At the DFT-PBEsol level, LaScPt2Zn [I-4m2] shows an elastic constant C33 of 178.1 GPa, an elastic constant C44 of 11.76 GPa, a Drude plasma energy (mean over directions) of 3.673 eV, a Drude plasma energy (in the basal plane) of 3.835 eV, a Drude plasma energy (along c) of 3.326 eV and a resistivity times mean free path, ρλ (mean over directions) of 14.29 10⁻¹⁶ Ω m².

According to SevenNet-l3i5 (machine-learned potential), Zr4CuPd3Al4 [P2/m] has a transverse speed of sound in a polycrystal of 2.744 km/s and an elastic Debye temperature of 354.7 K.